First-principles data

the aqueous cleavage of the Ge-Ge bond of Ge(OGeH3)2(GeH3)-GeH3 (a cluster model of germanium under its native oxide) by F⁻, 3 further explicit waters, etchant at 1 mol/L, direct path with no adduct
functional: PBE0-D3(BJ)/SMD//B3LYP-D4
remark: this method missed its lab check; ωB97M-V's barriers for Ge and SiGe are far above those from measured etch rates
effective activation Gibbs energy at 25 °C (maximum rise above the lowest preceding minimum, reactants included): 126.0 kJ/mol
log10(k_Eyring/s⁻¹) per bond at 25 °C with 1 mol/L etchant: -9.3

aqueous-phase reaction of HF2⁻ with Si(SiH3)F2-SiH3 (Si cluster model) that breaks the Si-Si bond, associative pathway, 2 additional explicit waters, etchant concentration 1 mol/L
functional: LC-ωPBE-D3(BJ)/SMD//B3LYP-D4
remark: this method missed its lab check
effective activation Gibbs energy at 25 °C (maximum rise above the lowest preceding minimum, reactants included): 77.6 kJ/mol
log10(k_Eyring/s⁻¹) per bond at 25 °C with 1 mol/L etchant: -0.8

the aqueous oxidation of the Si-H bond of SiH2(GeH3)-H (a cluster model of SiGe) by ClO⁻, 3 further explicit waters, etchant at 1 mol/L, multistep oxidation
functional: DLPNO-CCSD(T)/CBS//B3LYP-D4 plus ωB97M-V/SMD solvation
remark: this method missed its lab check; only the oxidant's O transfer was searched, and its Cl transfer may be much faster
effective activation Gibbs energy at 25 °C (maximum rise above the lowest preceding minimum, reactants included): 81.6 kJ/mol
log10(k_Eyring/s⁻¹) per bond at 25 °C with 1 mol/L etchant: -1.5

breaking of the germanium-germanium bond in GeH2(GeH3)-GeH3 (a molecular model of germanium) by the OH⁻ ion in water, 1 further explicit water, etchant at 1 mol/L, direct path with no adduct
functional: r2SCAN-D4/SMD//B3LYP-D4
remark: this method missed its lab check; with so few waters the barrier may be far off; ωB97M-V's barriers for Ge and SiGe are far above those from measured etch rates
effective activation Gibbs energy at 25 °C (maximum rise above the lowest preceding minimum, reactants included): 74.2 kJ/mol
log10(k_Eyring/s⁻¹) per bond at 25 °C with 1 mol/L etchant: -0.2

Si-C bond-breaking step in wet etching of low-k SiCOH (modeled by the Si(OH)2F-CH3 cluster) by aqueous NH2O⁻, associative pathway, 3 additional explicit waters, etchant concentration 1 mol/L
functional: PBE0-D3(BJ)/SMD//B3LYP-D4
remark: this method missed its lab check; B3LYP-D4 and ωB97M-V disagree, so the saddle may be misplaced
effective activation Gibbs energy at 25 °C (maximum rise above the lowest preceding minimum, reactants included): 150.6 kJ/mol
log10(k_Eyring/s⁻¹) per bond at 25 °C with 1 mol/L etchant: -13.6

Si-N bond-breaking reaction in wet etching of silicon nitride (modeled as a Si(NH2)F2-N(SiH3)2 cluster) by aqueous HF2⁻ with NH4⁺, 3 additional explicit water molecules, 1 M preassociated etchant, associative pathway
functional: r2SCAN-D4/SMD//B3LYP-D4
remark: this method missed its lab check; probably overstates the barrier, as another protonated group would leave first; ωB97M-V's Si-N barriers are far below those from measured etch rates
effective activation Gibbs energy at 25 °C (maximum rise above the lowest preceding minimum, reactants included): 40.6 kJ/mol
log10 k (Eyring, per bond, k in s⁻¹, 25 °C, 1 M preassociated etchant): 5.7

cleavage by aqueous HCl of the Sn–N bond in a Sn(OH)3-NHSn(OH)3 cluster modeling the oxidized surface of tin nitride, with 3 extra waters treated explicitly, 1 mol L⁻¹ preassembled etchant, metal first coordinates the incoming group
functional: LC-ωPBE-D3(BJ)/SMD//B3LYP-D4
remark: this method missed its lab check; the metal has fewer neighbors than in many solids, so may react far more easily than its film; the metal may hold too few waters; ωB97M-V's barriers on metals are below measured ones; forms with a further bridge, which can be much lower, were left out
effective activation Gibbs energy at 25 °C (maximum rise above the lowest preceding minimum, reactants included): 72.9 kJ/mol
log10 k (Eyring, per bond, k in s⁻¹, 25 °C, 1 M preassociated etchant): 0.0

H3PO4-induced splitting of GeH2(OH)-SeGeH3 (GeSe model cluster) at its Ge–Se bond under aqueous conditions, extra explicit H2O: 3, etchant: 1 mol/L, pathway: direct, no adduct
functional: LC-ωPBE-D3(BJ)/SMD//B3LYP-D4
remark: this method missed its lab check; rough, as its top isn't a saddle
effective activation Gibbs energy at 25 °C (maximum rise above the lowest preceding minimum, reactants included): 80.9 kJ/mol
log10(k_Eyring/s⁻¹) per bond at 25 °C with 1 mol/L etchant: -1.4